{"compound": "aminated m-HfO2(001) surface with bridging NH2 and bridging OH coverages of 3.8 and 3.8 nm⁻², respectively", "system": "O atom (bonded to C, and to Hf of the surface; accepting an H bond from N) of intact adsorbed CO2, coverage = 0.95/nm2", "method": "r²SCAN+rVV10", "remark": "the surface is metastable, as it has a lower form; at best metastable, as a reacted form is lower", "O–C bond length [angstrom]": 1.28, "adsorbate–surface O–Hf bond length [angstrom]": 2.18, "H-bond distance as acceptor, measured to the H on the donor N [angstrom]": 2.27, "height above the topmost non-hydrogen atom of the adsorbate-free surface [angstrom]": 0.8}